Task: estimate the r2SCAN result for a neutral oxygen-site vacancy in Ba2 Cu1 F1 O2 in R$\bar{3}$m (pure-element reservoirs, 42-atom supercell).
Answer: defect formation energy 5.13 eV